Calculated properties

Crystal, Symmetry, Case, Functional, Energy relative to the unstrained structure [meV/atom], "Average in-plane normal stress (+ tensile, − compressive) [GPa]"
Nb1 Se4 Tl3, "I-43m, #217", (110) plane strained biaxially by -2%, SevenNet-0 (machine-learned potential), 0.591, -0.176
moissanite-6H (silicon carbide), -, "+4.5% biaxial strain parallel to (0001), zero out-of-plane strain", MEAM (force field), 72.69, 22.72